DFT results

At the HISS level, a V_As+2H defect near the interface of Al2O3 on GaAs(001) with an As-terminated surface (0.7 Å into the GaAs from interface 1, the upper As-terminated (001) face of GaAs against Al2O3) (remark: one site in one model; the defect moves or rebonds away from this site; includes a wider rearrangement of the stack; not checked against measurements) shows a binding energy of 2 H relative to free atoms (positive = bound), in charge state +1 before and after of 6.21 eV, a binding energy of 2 H relative to free atoms (positive = bound), in charge state 0 before and after of 5.29 eV and a binding energy of 2 H atoms with respect to free atoms, positive for bound, Fermi level at the GaAs valence-band edge of 6.21 eV.